First-principles data

## CePuPBr2 [P3m1]
r2SCAN+rVV10 results
magnetic moment per atom: 0.9 μ_B/atom

## C5H6OS2 [Pna21]
r2SCAN+rVV10 results
formation energy from the elements: -0.1 eV/atom

## VCu2 [I4/mmm]
DFT-r2SCAN results
ε_2^inter(3 eV): 18
ε_2^inter(5 eV): 7.7

## rhombohedral Cs2Cu3MnF12 [R-3m, #166]
r2SCAN+U results
mean atomic volume: 16 Å³/atom